DFT results

r2SCAN meta-GGA run on Y-Pd-Ga compound Y4PdGa12 [Im-3m], Sc atom occupying an Y lattice site, 25% Sc finished: a = 8.519 Å, mean dopant-site bond length (CN = 12) = 2.985 Å, relative change in volume per atom = -2.128 %